DFT results

We ran PBEsol ΔSCF on r2SCAN+rVV10 geometries on a surface Ga atom (bonded to 3 N, and to C of the adsorbate; 0.1 Å above the adsorbate-free surface's top heavy atom) beside reacted AlMe2(OiPr) (split into C4H10AlO (on Ga and N) and CH3 (on Ga)) on bare GaN(10-10) (coverage 1.01 per nm²) (remark: its lab check passed, but had no case like this; its calibration, in a metal, may not carry over; other products may be lower) and found that its binding energy Eb of the gallium 2p3/2 level with respect to the vacuum level of the surface without adsorbates (calibrated to one measured line) is 1121.44 eV. We ran HSE06 ΔSCF on r2SCAN+rVV10 geometries on a surface Ga atom (bonded to 3 O, and to Cl of the adsorbate; 0.1 Å above the adsorbate-free surface's top heavy atom; Ga-O 1.77 to 1.91 Å, Ga-adsorbate Cl 2.30 Å; one of 2 alike) beside reacted ZrCl4 (split into Cl3Zr (on Ga and O) and Cl (on Ga)) on bare β-Ga2O3(010) (coverage 0.73 per nm²) (remark: its lab check passed, but had no case like this; the surface is metastable, as it has a lower form; its calibration, in a metal, may not carry over; other products may be lower) and found that its binding energy Eb of the gallium 2p3/2 level with respect to the vacuum level of the surface without adsorbates (calibrated to one measured line) is 1123.32 eV.